DFT results

compound; space group; case; method; remark; result; experiment
SnGe3C2; #156; under biaxial strain of +1.6% in the (0001) plane; PBEsol; -; "density of states N(E) averaged over approximately EF ± 0.2 eV 0.118 states/eV per atom; E_strained − E_unstrained 5.551 meV atom⁻¹; mean in-plane normal stress in the tension-positive convention 3.348 GPa"; -
NiAl; #63; -; r2SCAN; -; "density of states N(E) averaged over approximately EF ± 0.2 eV 0.403 states/eV per atom; mean Fermi velocity ⟨vF⟩ 6.341 10⁵ m/s"; -
FeCd2Ag; #123; under biaxial strain of +1% in the (001) plane; r2SCAN-L; -; "density of states N(E) averaged over approximately EF ± 0.2 eV 0.539 states/eV per atom; mean Fermi velocity ⟨vF⟩ 5.433 10⁵ m/s; DOS spin polarization near EF -41.23 %; maximum site-projected spin moment 2.787 μB; mean in-plane normal stress in the tension-positive convention 0.730 GPa"; -
Ba4NiZn; #123; -; r2SCAN; -; density of states N(E) averaged over approximately EF ± 0.2 eV 0.985 states/eV per atom; -
PtTiCu2; Cmmm; -; HISS; -; "density of states N(E) averaged over approximately EF ± 0.2 eV 0.334 states/eV per atom; mean Fermi velocity ⟨vF⟩ 5.920 10⁵ m/s"; -
WAlB4; #191; -; HSE12s; -; "density of states N(E) averaged over approximately EF ± 0.2 eV 0.249 states/eV per atom; GH 127.4 GPa; VRH Young's modulus 328.3 GPa; single-crystal elastic constant C11 613.9 GPa; single-crystal elastic constant C12 203.9 GPa; single-crystal elastic constant C13 69.92 GPa"; -
RuO2; #136; applied [110]–[001] shear of +3.6%; r2SCAN; doubtful: the average over energy may be far from the value at the Fermi level itself, and can even change the other way; density of states N(E) averaged over approximately EF ± 0.2 eV 0.511 states/eV per atom; -
D022 VPt3; I4/mmm; -; LDA+SOC; -; "density of states N(E) averaged over approximately EF ± 0.2 eV 1.022 states/eV per atom; maximum site-projected spin moment 0.269 μB; magnitude of the largest atomic orbital magnetic moment 0.037 μB"; VPt3 (phase not stated): ordered moment 1 μB (for V, 1.7 K, atomically ordered)
Pb4Ge3Si3; #44; -; HSE06; -; density of states N(E) averaged over approximately EF ± 0.2 eV 0.101 states/eV per atom; -
FeSb2; #140; -; LDA (VWN); -; "density of states N(E) averaged over approximately EF ± 0.2 eV 0.963 states/eV per atom; DOS spin polarization near EF -46.32 %; maximum site-projected spin moment 2.290 μB"; -
Pt2Si; #129; -; r2SCAN; doubtful: the average over energy may be far from the value at the Fermi level itself, and can even change the other way; density of states N(E) averaged over approximately EF ± 0.2 eV 0.212 states/eV per atom; -
BaNiPF; #129; under biaxial strain of +1.6% in the (001) plane; WC; -; density of states N(E) averaged over approximately EF ± 0.2 eV 0.405 states/eV per atom; -
NiCuSn; I4/mmm; on the lattice of AgCuSn; LDA; -; density of states N(E) averaged over approximately EF ± 0.2 eV 0.674 states/eV per atom; -
Ta2PdSb3; #115; -; SCAN; -; density of states N(E) averaged over approximately EF ± 0.2 eV 0.599 states/eV per atom; -
HfTa2MoO6; R3; -; PBEsol; doubtful: two programs disagree under PBEsol; "density of states N(E) averaged over approximately EF ± 0.2 eV 0.495 states/eV per atom; maximum site-projected spin moment 0.382 μB"; -
FeCo4Ge3; #123; -; PBEsol; -; "density of states N(E) averaged over approximately EF ± 0.2 eV 0.858 states/eV per atom; DOS spin polarization near EF -47.22 %; maximum site-projected spin moment 2.824 μB"; -
NiSb2; #225; in the PtSb2 lattice; r2SCAN; -; "density of states N(E) averaged over approximately EF ± 0.2 eV 0.403 states/eV per atom; mean Fermi velocity ⟨vF⟩ 5.641 10⁵ m/s; maximum site-projected spin moment 0.000 μB"; -
TiPTe; #71; -; r2SCAN; -; density of states N(E) averaged over approximately EF ± 0.2 eV 0.113 states/eV per atom; -
LaAl2Si2; #164; under biaxial strain of +1% in the (0001) plane; PBEsol+D3; -; "density of states N(E) averaged over approximately EF ± 0.2 eV 0.380 states/eV per atom; E_strained − E_unstrained 1.630 meV atom⁻¹; mean in-plane normal stress in the tension-positive convention 1.231 GPa"; -
Sr2Ag; Pnnm; -; MS-PBEl; -; density of states N(E) averaged over approximately EF ± 0.2 eV 0.700 states/eV per atom; -
Z-phase TaCrN; -; under biaxial strain of +1% in the (100) plane, other dimensions fixed; r2SCAN-L; -; "density of states N(E) averaged over approximately EF ± 0.2 eV 0.371 states/eV per atom; E_strained − E_unstrained 4.291 meV atom⁻¹; mean in-plane normal stress in the tension-positive convention 6.602 GPa"; -
TiMnTe4; P-3m1; at 1 GPa; rev-vdW-DF2; -; "density of states N(E) averaged over approximately EF ± 0.2 eV 0.637 states/eV per atom; DOS spin polarization near EF -18.54 %; maximum site-projected spin moment 2.886 μB"; -
RuPd; #129; -; HSEsol; -; "density of states N(E) averaged over approximately EF ± 0.2 eV 0.784 states/eV per atom; mean Fermi velocity ⟨vF⟩ 6.066 10⁵ m/s"; -
Ag3TiAl4; #123; -; r2SCAN; -; density of states N(E) averaged over approximately EF ± 0.2 eV 0.396 states/eV per atom; -
HfMnCoRh; F-43m; -; mBEEF; -; "density of states N(E) averaged over approximately EF ± 0.2 eV 0.385 states/eV per atom; mean Fermi velocity ⟨vF⟩ 4.472 10⁵ m/s; DOS spin polarization near EF 52.84 %; maximum site-projected spin moment 3.906 μB"; -
MgTi2Pt3; P4/mmm; -; HSE06; -; density of states N(E) averaged over approximately EF ± 0.2 eV 0.605 states/eV per atom; -
TiWVC3; #156; -; optB88-vdW; -; density of states N(E) averaged over approximately EF ± 0.2 eV 0.508 states/eV per atom; -
Zr2TaSi6; #21; -; vdW-DF2; -; density of states N(E) averaged over approximately EF ± 0.2 eV 0.318 states/eV per atom; -
ScMo2B4; #71; -; PBEsol; -; "density of states N(E) averaged over approximately EF ± 0.2 eV 0.241 states/eV per atom; GH 225.9 GPa; VRH Young's modulus 533.5 GPa; ν_VRH 0.180; longitudinal acoustic velocity (polycrystalline average) 9.254 km s⁻¹; transverse sound velocity vt of the polycrystalline aggregate 5.778 km s⁻¹"; -
ScZrTi2Sb2; #107; -; WC; -; density of states N(E) averaged over approximately EF ± 0.2 eV 0.861 states/eV per atom; -
rock-salt ZnS; -; -; optB88-vdW; -; "density of states N(E) averaged over approximately EF ± 0.2 eV 0.267 states/eV per atom; mean Fermi velocity ⟨vF⟩ 3.400 10⁵ m/s"; -
NbAl; #11; in the VAl lattice; rev-vdW-DF2; -; "density of states N(E) averaged over approximately EF ± 0.2 eV 0.589 states/eV per atom; mean Fermi velocity ⟨vF⟩ 3.989 10⁵ m/s"; -